## AlN (space group P6_3mc), substitutional Se on the N site at a pure-screw threading dislocation (b = c), Burgers vector [0001], line along [0001], lowest core structure found, one defect per 10.0 Å of line
r2SCAN meta-GGA results
remark: not checked against measurements
charge transition level ε(+1/0) at the dislocation core, relative to the bulk VBM: 3.29 eV
bulk defect level (+1/0) above Ev: 4.60 eV

## gas-phase ion-pair formation e⁻ + La(NH2)(NMe2)2 → La(NMe2)2⁺ + NH2⁻ + e⁻
PBE0-D3(BJ)//ωB97X-D3(BJ) results
remark: not checked against measurements
thermodynamic threshold (T = 0 K): 7.92 eV

## cubic La2O3 (space group Ia-3), Pt on La's site, on the 24d site with 6 O neighbours at a mean 2.45 Å
r2SCAN with HSE06 band edges results
remark: spin-orbit coupling matters here, and is left out; less sure for a partly filled d or f shell; r2SCAN misplaces the host's 4f levels; a charge may not be stable; the carriers may be the host's own; the host's gap may be too narrow
(+4/+3) CTL above the VBM: 0.25 eV
(+4/+3) CTL below the CBM: 4.68 eV

## I loss from SiH2I2* to give SiH2I* and I* on the Si-terminated (10-12) facet of NbSi2 already carrying 16.3 F adatoms per nm², 1.53 nm² cell
RPBE//rev-vdW-DF2 results
remark: the surface itself rearranges; the layer rearranges into a higher form than its reference, and a lower one may exist; an adsorbed state may be short-lived; the layer has a lower arrangement that the search missed; may include a further rebuilding of the surface; only an estimate, as no saddle converged
Ea of the reverse step, with the products adsorbed apart as the reference: 0.83 eV

## gaseous Ru(CO)4(PF3), name: tetracarbonyl(trifluorophosphine)ruthenium
G0W0@ωB97X-D3(BJ)//ωB97X-D3(BJ) results
remark: not checked against measurements
binding energy of occupied level 1, counted from the highest, with levels of like energy grouped: 8.4 eV
binding energy of occupied level 2, counted from the highest, with levels of like energy grouped: 8.9 eV
binding energy of occupied level 3, counted from the highest, with levels of like energy grouped: 10.6 eV
binding energy of occupied level 4, counted from the highest, with levels of like energy grouped: 13.5 eV
binding energy of occupied level 5, counted from the highest, with levels of like energy grouped: 14.8 eV
binding energy of occupied level 6, counted from the highest, with levels of like energy grouped: 15.7 eV

## clean NiSi(010) surface (indexed in Pnma with b as the shortest axis), C atom (bonded to H and 2 C; one of 2 alike) of adsorbed MgCp2 (with a ligand detached from its metal), coverage 0.89 per nm²
RPBE ΔSCF on r2SCAN+rVV10 geometries results
remark: not checked against measurements; the thin slab distorts; the surface is metastable, as it has a lower form; partly dissociated, with a bond stretched by over 18%; at best metastable, as a reacted form is lower
core-level C 1s binding-energy shift (relative to C bonded to H, 2 C and Mg in gaseous MgCp2, after adding the adsorbate-free surface's work function): -1.02 eV

## Ge(100)-(2×1):Cl with one Cl on each dimer atom, etch step (*Ge)GeCl3 + Br(g) → *Ge• + GeBrCl3(g) (Br• breaking the last Ge-Ge back bond; once the site has reacted with 2 Cl2), 1.28 nm² cell
transition-state theory on HSE06-D3(BJ)//r2SCAN+rVV10 with a ωB97M-V cluster correction results
remark: r2SCAN+rVV10 missed its lab check on barriers; includes the strain of a crowded layer; semilocal DFT tends to lower or remove radicals' barriers; without the halogen atom's spin-orbit coupling
log10 of the rate per empty site in s⁻¹ for gas-phase reactant at 1 Torr crossing the barrier at 25 °C: -3.4
log10 of the rate per empty site in s⁻¹ for gas-phase reactant at 1 Torr crossing the barrier at 250 °C: -0.2
log10 of the rate per empty site in s⁻¹ for gas-phase reactant at 1 Torr crossing the barrier at 600 °C: 1.6

## polar Pca2₁ phase of Hf0.5Zr0.5O2 with 6.25 cat.% Ca and compensating vacancies on 3.12% of O sites, (001) film at 0% biaxial strain, one quasi-random Hf15Zr15Ca2O62 cell, uniform polarization reversal with the polar and spacer layers swapping roles
DFT (PBEsol) results
remark: the same calculation in r2SCAN+rVV10 missed its lab check; real films switch at far lower fields
intrinsic coercive field from the maximum slope of the switching path, forward: 8.3 MV/cm
backward intrinsic coercive field (maximum-slope estimate from the switching path): 3.8 MV/cm

## an extra K atom in amorphous Zr41Si11N48, relaxed from the largest voids, mean over sites
PBEsol on r2SCAN geometries results
remark: the same calculation in r2SCAN missed its lab check; a learned potential made the glass; some hops end in hardly any well; other atoms move most in some hops; single hops understate the barrier to diffusion
smallest single-jump activation barrier: 2.55 eV
E_sol(TS) of the lowest-barrier hop, ref. bulk K: 3.17 eV

## amorphous Ga-Zn oxide (Ga:Zn = 1:1), O atom (neighbours Zn at 1.87 Å (which has 4 O), Zn at 2.01 Å (4 O), Zn at 2.01 Å (4 O), Zn at 2.08 Å (4 O)), defect-free, quenched sample 8, rearranged to a lower form, 1 eV broadening, energy scale calibrated to ZnO's measured peak
LAK with a full core hole on r2SCAN geometries results
remark: such values missed their lab check; a learned potential made the glass
O K-edge absorption onset at a cross section of 0.25 Mb: 531.88 eV
center of gravity of the O K-edge absorption from 528 to 548 eV: 538.78 eV
oxygen K-edge absorption peak energy (1st of 3 peaks): 534.9 eV
O K-edge NEXAFS peak energy (2nd peak out of 3): 538.1 eV
O K-edge XAS peak energy E_peak (3rd of 3): 544.6 eV

## Nb_Al in the Ru(0001)/a-Al2O3/Ru(0001) stack, 2.1 Å from the electrode's outer plane at interface 1, at a site bonded to 3 O + 2 Ru, 10.5×10¹³ per cm²
HSE06 hybrid DFT results
remark: one site in one model; run without spin; only its sign was checked against measurements
shift of the metal/oxide barrier for electrons (positive toward higher effective work function): 0.00 eV

## Ge (Fd-3m) with Be on 0.781% of the Ge sites (3.4×10²⁰ cm⁻³), periodic array of neutral dopants, at the undoped r2SCAN lattice, no spin-orbit coupling, conduction band edge taken at L
LAK on r2SCAN geometries results
remark: not checked against measurements
depth of the Fermi level below the VBM (pristine host, same hole density, compensating jellium): 0.321 eV